| Compound | System | Functional | Remark | Result |
|---|---|---|---|---|
| nitrogen-vacancy–hydrogen complex near the interface of Si3N4-capped polar GaN | Ga-face GaN(0001)/Si3N4, interface no. 1, 3.9 Å on the GaN side | r²SCAN | one site in one model; the passivant doesn't stay bonded at the defect; the same calculation in HSE06 missed its lab check | defect transition level (+2/0) above E_V of GaN 1.48 eV |
| Ga-site vacancy close to the Al2SiO5/GaN(0001) interface | 3.5 Å deep in GaN from interface 1, the Ga-polar (0001) face of GaN in contact with Al2SiO5, 4-fold N coordinated | HISS | one site in one model; a metastable level in HSE06; the same calculation in HSE06 missed its lab check | defect transition level (0/-1) above E_V of GaN 2.03 eV; defect transition level (-1/-2) above E_V of GaN 2.34 eV |
| Ga-site vacancy close to the SiO2/GaN(1-100) interface | 6.3 Å deep in GaN, measured from interface 1, 4-fold coordinated by N | TASK | one site in one model; a metastable level in HSE06; the defect moves or rebonds away from this site; the same calculation in HSE06 missed its lab check | defect transition level (+3/+2) above E_V of GaN 0.83 eV |
| an N vacancy near the interface of HfO2 on GaN(0001) | 0.9 Å into the GaN from interface 2, the N face, (000-1), of GaN against HfO2, at a site bonded to 3 Ga + 1 Hf | TASK | one site in one model; a metastable level in HSE06; the defect moves or rebonds away from this site; includes a wider rearrangement of the stack; the same calculation in HSE06 missed its lab check | defect transition level (+3/+2) above E_V of GaN 2.65 eV; defect transition level (+2/+1) above E_V of GaN 2.92 eV |
| V_N–2H complex near the Al2O3/GaN(0001) interface | Ga-face GaN(0001)/Al2O3, interface no. 1, 4.1 Å on the GaN side | HISS | one site in one model; a metastable level in HSE06; the same calculation in HSE06 missed its lab check | defect transition level (+3/+2) above E_V of GaN 2.31 eV; defect transition level (+2/+1) above E_V of GaN 0.26 eV; defect transition level (+1/0) above E_V of GaN 3.81 eV; defect transition level (0/-1) above E_V of GaN 3.59 eV |
| Al vacancy near the heterointerface of Al0.5Ga0.5N grown pseudomorphically on GaN(0001) | 3.5 Å into the Al0.5Ga0.5N from interface 2, the N-face (000-1) of GaN against Al0.5Ga0.5N, site bonded to 4 N | TASK | one site in one model; a metastable level in HSE06; the defect moves or rebonds away from this site; not converged with the cell's size; the same calculation in HSE06 missed its lab check | defect transition level (+3/+2) above E_V of GaN 0.39 eV |
| near-interface V_Ga, fully strained (pseudomorphic) Al0.25Ga0.75N on GaN(0001) | 6.1 Å into the Al0.25Ga0.75N from interface 2, the N-face (000-1) of GaN against Al0.25Ga0.75N, site bonded to 4 N | TASK | one site in one model; the same calculation in HSE06 missed its lab check | defect transition level (0/-1) above E_V of GaN 0.79 eV; defect transition level (-1/-2) above E_V of GaN 1.16 eV; defect transition level (-2/-3) above E_V of GaN 1.58 eV |